DFT results

With r²SCAN+rVV10, we obtain for a free-standing (001) film of 6 cation layers cut from antipolar orthorhombic (Pbca) HfO2 (indexed on a 10.0 × 5.2 × 5.0 Å cell, at +3% biaxial strain, bare) (remark: this method missed its lab check; it may have no barrier to the lower form; only metastable) a change from the bulk in the spacing between cation layers 1 and 2 (counted from the surface, mean of both faces) of 1.4 %, a change from the bulk in the spacing between cation layers 2 and 3 (counted from the surface, mean of both faces) of 2.4 % and a change from the bulk in the spacing between cation layers 3 and 4 (counted from the surface, mean of both faces) of 2.6 %.
With PBEsol on r²SCAN+rVV10 geometries, we obtain for a RuAl(110)/Pca2_1-Hf0.5Zr0.5O2(001)/RuAl(110) heterostructure under short-circuit boundary conditions (8 cation planes thick, ordered alloy, CsCl-type RuAl strained to fit the film, abrupt single-domain model, polarization counted from cubic fluorite, with 1 O removed for each outermost cation at its top interface, polarized away from the top interface) (remark: not checked against measurements) a shift of the top interface's electron barrier from the stoichiometric interface's of -0.14 eV.
Calculations on an ordered monolayer of the sulfonic acid C10H5F17O3S (R-SO3H → RSO3* + H*, R = 1H,1H,2H,2H-perfluorodecyl, H* on a surface anion) on adsorbate-free hexagonal-phase La2O3(0001) (2.49 molecules per nm², 1 per cell) with rev-vdW-DF2 (remark: this kind of calculation missed its lab check; includes a rearrangement of the surface) yield a monolayer thickness (from the uncoated surface's top atom to the molecules', not counting H) of 12.0 Å.
With HSE06 on r²SCAN geometries, we obtain for a Ga atom (bonded to 4 O; 3.38 Å from the defect) at an O vacancy (charge +2; the missing O was bonded to 3 Ga; nearest metals Ga at 1.7 Å, Ga at 2.4 Å, Ga at 2.7 Å, Ga at 2.9 Å and Ga at 3.2 Å) in amorphous GaZnO_x (Ga/Zn = 5/1) (remark: such values missed their lab check; a learned potential made the glass) a quadrupole coupling C_Q of ⁷¹Ga of 14.2 MHz.
Calculations on a C atom (bonded to O and 3 C) of intact adsorbed tBuOH on (111) surface of iridium with 25% of its fcc hollows occupied by oxygen in a 2×2 superstructure (coverage 0.98 per nm²) with RPBE ΔSCF on r²SCAN+rVV10 geometries (remark: not checked against measurements) yield a core-level C 1s binding-energy shift (relative to C bonded to O and 3 C in gaseous tBuOH, after adding the adsorbate-free surface's work function) of -0.36 eV.
Calculations on a C atom (in C8H19HfN2O2; bonded to 2 H, N and C; one of 2 alike) of the adsorbed product of the step O-Hf(NEtMe)3* + AcOH → O-Hf(NEtMe)2(OAc)* + HNEtMe (earlier: Hf(NEtMe)4 binds at O-H and loses NEtMe as HNEtMe) on (101)-oriented α-cristobalite SiO2 with a single-silanol surface concentration of 4.9 × 10¹⁴ cm⁻² (coverage 0.61 per nm²) with PBEsol ΔSCF on r²SCAN+rVV10 geometries (remark: its lab check passed, but had no case like this; the product may have lower forms) yield a core-level C 1s binding energy (from the vacuum level of the adsorbate-free surface, calibrated to one measured line) of 290.56 eV.
Calculations on t-phase ZrO2 (P42/nmc) with 6.25 cation % Al filled layer by layer into adjacent cation planes stacked along [010] of the polar phase and compensating vacancies at 1.56% of the O positions (stress-free, Zr30Al2O63 cell) with r²SCAN+rVV10 yield a mean bond length of O of 2.121 Å.
With r²SCAN with half a core hole, we obtain for an O atom (of a hydroxyl; neighbours In at 2.18 Å (which has 5 O), In at 2.22 Å (6 O), In at 2.55 Å (6 O); H at 0.971 Å; 0.97 Å from the defect) at interstitial H (charge +1; as a hydroxyl; nearest metals In at 2.6 Å, In at 2.7 Å, In at 2.7 Å, Zn at 2.9 Å and Ga at 2.9 Å) in amorphous mixed oxide of indium, gallium and zinc in the atomic proportions 5:1:6 (1 eV broadening, energy scale calibrated to ZnO's measured peak) (remark: such values missed their lab check; a learned potential made the glass; includes a lasting rearrangement of the glass) an onset of the O K-edge absorption (where the cross-section reaches 0.25 Mb) of 533.23 eV, a centroid of the O K-edge absorption (over 528 to 548 eV) of 539.64 eV, a peak energy of the O K-edge absorption (1st of 4 peaks) of 535.4 eV, a peak energy of the O K-edge absorption (2nd of 4 peaks) of 538.5 eV, a peak energy of the O K-edge absorption (3rd of 4 peaks) of 541.2 eV and a peak energy of the O K-edge absorption (4th of 4 peaks) of 546.1 eV.
Calculations on Cr at an interstitial site in BiSbTe3 in P2/m, No. 10 (an ordered alloy) with r²SCAN+rVV10 yield a distance from the Cr atom to its nearest neighbour, Te (charge +2) of 2.85 Å and a distance from the Cr atom to its nearest neighbour, Te (charge +1) of 2.88 Å.
Calculations on the reaction Al(CH3)(Cp)* → Al(Cp)* + CH3* on Al/Ru-terminated RuAl(110) with RPBE//rev-vdW-DF2 (remark: this method puts whole depositions too far uphill; an adsorbate's ring lies on the surface, and has nearly left its metal) yield a reaction energy (each species adsorbed separately) of 0.61 eV.
With r²SCAN+rVV10, we obtain for the band of the N-C stretch of CH3 bonded to N (mixed with the N-C stretch of CH2 bonded to C and N; C-C stretch of CH3 bonded to C; the higher in wavenumber of 2 such; one mode per cell) at the reacting site before the step N-Hf(NH2)(NEtMe)2* + NH3 → N-Hf(NH2)2(NEtMe)* + HNEtMe (earlier: Hf(NEtMe)4 binds at N-H and loses NEtMe as HNEtMe, then NH3 replaces the grafted group's NEtMe with NH2, releasing HNEtMe) on β-Si3N4(0001) with 6.0 NH2/nm² and 6.0 NH/nm² (1.5 nm² cell) (remark: not checked against measurements) an infrared intensity (per cell, field normal to the surface) of 1.4 km/mol.
Calculations on an unsupported 1.19-nm-thick nanosheet with (0001) faces, made of Co in P6_3/mmc, No. 194 (6 atomic layers, with 9.6 N atoms/nm² adsorbed in an ordered layer on the top face, 300 K, current along [11-20]) with DFT-PBEsol (remark: not checked against measurements) yield a ballistic conductance per width of 14.3 G₀/nm, a ballistic conductance per cross-sectional area of 0.931 ×10¹⁵ S/m², a ratio to the bulk's ballistic conductance per area of 0.834, a ratio to the bulk's conductivity (at the same constant relaxation time) of 0.599 and a share of the ballistic conductance in the majority spin channel of 44 %.
Calculations on B-site Ni in c-BN (charge 0, spin 3/2, about Td symmetry, nucleus: N with 4 B at 1.55 to 1.57 Å, 3.97 Å from the atom with the most spin, mean of 12 alike) with DFT-HSE06 yield an isotropic ¹⁴N hyperfine coupling a of 1.34 MHz, an axial ¹⁴N hyperfine coupling b (A∥ = a + 2b) of 0.36 MHz, a quadrupole coupling eQVzz/h of ¹⁴N of -0.27 MHz, a field-gradient asymmetry η of 0.16, a net spin on the atom (in its Voronoi cell) of 0.014 electrons and a net s spin on the atom (in its PAW sphere) of 0.001 electrons.
With DFT-r2SCAN, we obtain for an O atom (bonded to 4 Zn; 3.55 Å from the defect) at interstitial H (charge -1; as a hydroxyl; nearest metals Zn at 2.4 Å, Ga at 2.6 Å, Zn at 2.6 Å, Ga at 2.6 Å and Zn at 3.0 Å) in amorphous GaZnO_x (Ga/Zn = 1/2) (remark: not checked against measurements; a learned potential made the glass; metals trap two of the electrons, and in HSE06 such forms are almost never as stable as charge +1; without the cell's charged background, about 0.2 eV higher per unit of positive charge; with the core hole its sign may differ) an initial-state O 1s binding-energy shift (relative to its element's mean in the defect-free film) of -0.33 eV and an initial-state O 1s binding-energy shift (relative to the same atom without the defect) of -0.26 eV.
Calculations on the gas-phase ligand-exchange reaction SnH2(CH3)2 + SiH4 → SnH3(CH3) + SiH3CH3 with PW6B95-D3(BJ)//ωB97X-D3(BJ) (remark: not checked against measurements) yield an activation enthalpy at 298 K (from separated reactants, singlet path) of 252.1 kJ/mol.
With RPBE//rev-vdW-DF2, we obtain for the reaction MoHCp(CO)3* + O* → MoH(CO)3* + cyclo[CH(O)CHCHCHCH]* on Mo(110) precovered with 11.4 O per nm² (1.75 nm² cell) (remark: the layer has a lower arrangement that the search missed; the barrier may be far too high, as the path may not begin at the reactant's lowest pose; only an estimate, as no saddle converged; the clean surface's cell may differ in width; the clean surface's value is doubtful) an energy of the transition state less that on the clean surface, both relative to the gas of 3.31 eV.
With DFT-r2SCAN, we obtain for Ir diffusion by exchange with a vacancy in WSi2 in I4/mmm, No. 139 (starting from Ir on Si's site and a vacancy of Si, whose lowest pair has Ir moved to W's site) a Bader charge of Ir (in the lowest state) of -1.80 e, a magnetic moment of Ir (in the lowest state) of 0 μB, a relaxation volume (in the lowest state) of 0.6 Å³, a shortest Ir-Si distance (in the lowest state) of 2.40 Å and a shortest Ir-W distance (in the lowest state) of 2.62 Å.
Calculations on O-site Se in monoclinic ZrO2 in P2_1/c, No. 14 (on the O site with 3 Zr neighbours at a mean 2.09 Å, net spin 1 μB at charge +1 and 0 μB at charge 0) with HISS + one-dimensional multiphonon theory with HSE06 coupling (remark: it has rearranged away from the named sites; one charge is never the lowest (negative U); from an extrapolated curve; other routes probably dominate; depends on where the coupling is taken; such values missed their lab check badly, and real capture can be far faster) yield a direct multiphonon capture cross-section at 300 K (electron capture at charge +1) of 2.3e-22 cm².
With rev-vdW-DF2, we obtain for an ordered monolayer of the carboxylic acid C12H24O3 (R-COOH → RCOO* + ½ H2, R = 11-hydroxyundecyl) on bare Ag(111) substrate (4.63 molecules per nm², 1 per cell) (remark: this kind of calculation missed its lab check; such changes were mostly too negative) a change in work function on coating of 0.05 eV.
With RPBE, we obtain for a single Sb adatom at a close-packed step of Pt(100) (remark: not checked against measurements) an adsorption energy at the step's foot, from the free atom (negative if bound) of -4.709 eV.
Calculations on a zero-bias junction of w-Al0.67Sc0.33N(0001) with Ti-terminated TiN(111) on both sides (8 cation planes thick, ordered alloy with zigzag chains of the rarer cation, rock-salt TiN strained to fit the film, abrupt single-domain model, polarized from bottom to top, with one N vacancy in the outermost layer at the bottom interface, one per 55 Å², neutral cell, planes counted from the interface that the polarization points away from) with r²SCAN+rVV10 (remark: not checked against measurements; the electrode is strained by up to 5.6%) yield a density of states at the Fermi level in cation plane 1 of 0.082 per eV per cation, a density of states at the Fermi level in cation plane 2 of 0.011 per eV per cation, a density of states at the Fermi level in cation plane 3 of 0.0015 per eV per cation, a density of states at the Fermi level in cation plane 4 of 0.00023 per eV per cation, a density of states at the Fermi level in cation plane 5 of 0.00021 per eV per cation and a density of states at the Fermi level in cation plane 6 of 0.00093 per eV per cation.
With r²SCAN ΔSCF on r²SCAN+rVV10 geometries, we obtain for an N atom (bonded to 2 C and Hf) of intact adsorbed Hf(NEtMe)4 on clean NiSi(010) (Pnma setting, b the shortest axis) (coverage 0.44 per nm²) (remark: not checked against measurements; the thin slab distorts; the surface is metastable, as it has a lower form; a charge-transfer final state, so the main line may lie higher) a core-level N 1s binding-energy shift (relative to N bonded to 2 C and Hf in gaseous Hf(NEtMe)4, after adding the adsorbate-free surface's work function) of 0.58 eV and a final-state (screening) part of the N 1s shift (relative to N bonded to 2 C and Hf in gaseous Hf(NEtMe)4, after adding the adsorbate-free surface's work function) of -1.67 eV.
Calculations on Ru at an interstitial site in Ge4SeS3 in P-1, No. 2 (an ordered alloy) with DFT-HSE06 (remark: a lower state may be missing; less sure for a partly filled d or f shell; a charge may not be stable; this method missed its lab check) yield a transition level above valence band (-1/-2) of 1.03 eV and a transition level below conduction band (-1/-2) of 0.61 eV.
Calculations on heavily cerium-doped ZnO (P63mc, 2.78% of the zinc replaced, 1.2×10²¹ dopant atoms/cm³) (periodic array of neutral dopants, at the undoped r2SCAN lattice, site symmetry m, no spin-orbit coupling) with TASK on r²SCAN geometries (remark: the same calculation in HSE06 missed its lab check; another form is close in energy, and other methods may prefer it) yield a rise of the absorption edge (undoped host with as many electrons in rigid bands) of 1.281 eV, an optical effective mass (undoped host with as many electrons in rigid bands) of 0.460 m_e and a unscreened plasma energy (undoped host with as many electrons in rigid bands) of 1.88 eV.